| Crystal | Symmetry | Case | Method | Remark | Result |
|---|---|---|---|---|---|
| tetragonal Ca2In9La | P4/mmm, No. 123 | Sr substitutional on Ca, 1 in 4 | DFT-r2SCAN | - | substitution energy 0.1 eV |
| triclinic Ag2BaSSe2SnTe | P1, No. 1 | - | DFT-PBEsol | - | formation energy referenced to the P1 phases of BaAg2SnSe3Te and BaAg2SnS3Te 0.570 meV atom⁻¹ |
| tetragonal Ga2Pd9Ta | I4/mmm, No. 139 | - | HSE03 | - | DOS near E_F (about ±0.4 eV) 0.300 states/eV per atom |
| tetragonal In4SbSe3 | I4/mmm, No. 139 | neutral In vacancy (next to 2 Sb and 4 Se), 32-atom cell, from the pure elements | DFT-r2SCAN | - | ΔE_f 0.5 eV |
| YTlGeBr6 | P312 | neutral Br interstitial, 27-atom cell | DFT-HSE06 | - | calculated maximum bandgap in the neighbourhood of the Fermi energy 2.771 eV; calculated highest occupied to lowest unoccupied eigenvalue gap 0.692 eV; total spin moment m_s of the cell 1 μ_B; largest on-site spin moment 0.240 μ_B |
| tetragonal AgBaNaSe4Sn | I-4, No. 82 | - | r²SCAN+SOC | - | hole conductivity effective mass (directional harmonic mean) 0.881 mₑ |
| orthorhombic CdHg4S2Se3 | Imm2, No. 44 | - | DFT-PBEsol | without LO-TO splitting | highest-frequency Γ mode without LO–TO splitting 251 cm^-1 |
| orthorhombic AgBrHgS | Pmma, No. 51 | As substitutional on S, 1 in 8 | DFT-r2SCAN | - | unit-cell edge length a 9.839 Å; unit-cell parameter b 4.558 Å; cell parameter along the c axis 9.820 Å; average distance from the impurity site to the 4 nearest atoms 2.538 Å; change in average atomic volume 1.270 % |
| tetragonal AlCuGa4Te8 | P-42m, No. 111 | In substitutional on Ga, 1 in 8 | DFT-HSE06 | - | calculated maximum bandgap in the neighbourhood of the Fermi energy 1.000 eV; calculated highest occupied to lowest unoccupied eigenvalue gap 1.000 eV |
| orthorhombic CuFePd3 | Cmcm, No. 63 | (100) surface, 5.8 Å film | HISS | - | electron work function 4.7 eV |
| tetragonal GaNiPd | P4/nmm, No. 129 | Ag substitutional on Pd, 1 in 8 | PET-OMat-S (machine-learned potential) | - | substitution energy 0.8 eV |
| Cs2TeI4 | I4/mmm | - | DFT-PBEsol | - | bulk modulus 8 GPa |
| monoclinic Cd4Mg2S2Se3Te | Cm, No. 8 | - | DFT-r2SCAN | - | hole conductivity effective mass (directional harmonic mean) 0.413 mₑ; formation energy referenced to the Cm phases of Mg2Cd4Se5Te and Mg2Cd4S5Te -1.472 meV atom⁻¹ |
| orthorhombic Al3NbTi2 | Cmmm, No. 65 | - | DFT-PBEsol | - | atomic volume 16 Å³ per atom |
| trigonal NbTaTi | P3m1, No. 156 | neutral Ta-on-Nb antisite defect, 27-atom cell | HISS | - | DOS near E_F (about ±0.4 eV) 1.011 states/eV per atom |
| Zr3TiPd12 | P-3m1 | - | DFT-PBEsol | - | formation energy per atom -0.8 eV atom⁻¹ |
| HfSiC2 | Pmc21 | neutral Si vacancy, 32-atom cell | CAM-B3LYP | - | calculated maximum bandgap in the neighbourhood of the Fermi energy 3.712 eV; calculated highest occupied to lowest unoccupied eigenvalue gap 3.712 eV |
| Ti2Ga3 | P4/m | (100) surface, 21.7 Å film | DFT-HSE06 | - | DOS near E_F (about ±0.2 eV) 0.382 states/eV per atom |
| trigonal Ca2Ge3Pd6 | P31m, No. 157 | neutral Ge-on-Pd antisite defect (10-fold site), 33-atom cell, from the pure elements | PET-MAD-S 1.6 (machine-learned potential) | - | ΔE_f 0.1 eV |
| cubic ordered BaMg0.75Cd0.25 | Im-3m, No. 229 | - | DFT-PBEsol | - | formation energy per atom -0.1 eV atom⁻¹ |
| K3NaFeCl6 | R-3c | Sr substituting for K, 1 in 12 | DFT-r2SCAN | - | total spin moment m_s of the cell 15 μ_B; largest on-site spin moment 3.471 μ_B |
| monoclinic Sn2Te5 | C2/m, No. 12 | (100) surface, 17.5 Å film | HISS | doubtful: it includes the strain energy of another functional's geometry | surface energy per unit area 0.1 J m⁻² |
| tetragonal Al3Ru2 | I4/mmm, No. 139 | Cr substitutional on Ru, 1 in 10 | DFT-HSE06 | - | substitution energy 1.7 eV |
| orthorhombic AgCu3 | Imma, No. 74 | (001) surface, 22.1 Å film | HSE12s | - | calculated energy gap 0.0 eV |